C<sub>2</sub>PbSi (No. 115), Ge dopant on a Si site, 1 in 8 by vdW-DF2 (remark: doubtful: it includes the strain energy of another functional's geometry) → substitution energy 1.26 eV
Cu3VSe2S2 (Cmm2) by r²SCAN (remark: doubtful: it includes the strain energy of another functional's geometry) → energy relative to the composition-weighted average of Cu<sub>3</sub>VSe<sub>4</sub> and Cu<sub>3</sub>VS<sub>4</sub> in their P-43m forms -2.364 meV/atom